{"formula": "InAlO3", "sg": "C2/m", "xc": "SevenNet-0 (machine-learned potential)", "cell volume per atom [Å³/atom]": 11.3}
{"formula": "W2MoTaS8", "sg": "P-6m2", "xc": "PBE+D3(BJ)", "crystallographic density D_x [g/cm³]": 7.046, "nearest-neighbor distance averaged over all atoms [Å]": 2.420, "a [Å]": 3.190, "c [Å]": 24.09, "mean bond length between the Ta site and its 6 nearest neighbours [Å]": 2.442}
{"formula": "Mg8S3Se3Te2", "sg": "P3m1", "xc": "HSE06@PBE", "calculated bandgap [eV]": 2.28}
{"formula": "LuInAsCl", "case": "atomically thin sheet", "xc": "PBE+D3(BJ)", "remark": "doubtful", "ionisation energy [eV]": 4.87}
{"formula": "In3AlO6", "sg": "R3", "xc": "DFT-PBEsol", "effective mass of electrons [mₑ]": 0.20}
{"formula": "MgZn2O3", "sg": "Imm2", "xc": "DFT (LDA)", "static dielectric constant ε_0": 7.7}
{"formula": "cubic CsPbF3", "sg": "Pm-3m", "case": "under biaxial strain of +2% in the (001) plane", "xc": "DFT-PBE", "strain energy per atom [meV per atom]": 4.333, "average in-plane stress (tensile positive) [GPa]": 1.600}
{"formula": "SrCaSi", "sg": "Pnma", "case": "(001) biaxial strain, ε_∥ = +2%, ε_⊥ = 0", "xc": "DFT (r2SCAN)", "effective mass of electrons [mₑ]": 0.29}